Simulation summary

With BEEF-vdW, we obtain for Pd3Ni4 [I4/mmm, no. 139] a DOS within ~0.2 eV of EF of 1.370 states/eV per atom, a spin polarization near the Fermi level of -71.90 % and a max. atomic spin moment ms of 0.763 μB.
Calculations on CuAlBaS3 [Cmcm, no. 63] with WC yield a calculated band gap Eg of 0.71 eV.
With HSE06, we obtain for ZnMgS2 [P3m1, no. 156] a calculated band gap Eg of 3.64 eV.
Calculations on AcLi3Sb2 [P-3m1, no. 164] (fixed Li3AcBi2 cell) with r²SCAN yield a calculated band gap Eg of 0.70 eV.
With PET-MAD-S 1.6 (machine-learned potential), we obtain for PbBePSb [Cc, no. 9] (fixed BeSnPSb cell) a bulk modulus B0 of 68 GPa.
Calculations on Zn3NiLa2 [Pmm2, no. 25] with MACE-MPA-0 (machine-learned potential) yield a volume per atom of 22.3 Å³/atom.
With TPSS, we obtain for TaBiSr2O6 [Fm-3m, no. 225] (fixed Ba2BiTaO6 cell) a calculated band gap Eg of 2.41 eV.
With B3LYP, we obtain for AlSc2CuO5 [P3m1, no. 156] an absorption edge at α = 10 μm⁻¹ of 5.055 eV, a reflectance (589 nm) of 13.03 %, a n at 589 nm of 2.112, an optical constant k at λ = 589 nm of 0.170, a n at 193 nm of 2.370 and an optical constant k at λ = 193 nm of 0.461.